Calculated properties

At the optB88-vdW level, a (110)-oriented surface of tetragonal WMo₂ (I4/mmm, tetragonal) (6.7 Å slab) shows an average DOS within approximately ±0.2 eV of the Fermi level of 1.013 states/eV per atom.

According to SCAN, CrB-type YGe has an average DOS within approximately ±0.2 eV of the Fermi level of 0.473 states/eV per atom and a mean Fermi speed of 4.871 10⁵ m/s.

At the WC level, a (110)-oriented surface of NaCl-type cerium monosulfide (7.9 Å slab) (remark: doubtful) shows an average DOS within approximately ±0.2 eV of the Fermi level of 2.269 states/eV per atom.

At the PBEsol level, a (100)-oriented surface of orthorhombic Cu₂NiSn (Pmmn, orthorhombic) (6.4 Å slab) shows an average DOS within approximately ±0.2 eV of the Fermi level of 0.537 states/eV per atom.